DFT results

PBEsol predicts that PdSb$_2$ (Pnnm, #58) (+2.4% strain along [010], no Poisson relaxation) (remark: without LO-TO splitting) has a maximum zone-center phonon frequency (no LO-TO splitting) of 192 cm-1. PBEsol gives Hf$_3$TaP (Pm$\bar{3}$m, #221) (remark: without LO-TO splitting) a maximum zone-center phonon frequency (no LO-TO splitting) of 531 cm-1. r2SCAN gives Ba$_4$CoCuAg$_2$N$_2$ (I4/mmm, #139) (remark: without LO-TO splitting) a maximum zone-center phonon frequency (no LO-TO splitting) of 783 cm-1. PET-OMat-S (machine-learned potential) gives Hf$_6$ZnAg$_5$ (Cmm2, #35) (remark: without LO-TO splitting) a maximum zone-center phonon frequency (no LO-TO splitting) of 164 cm-1.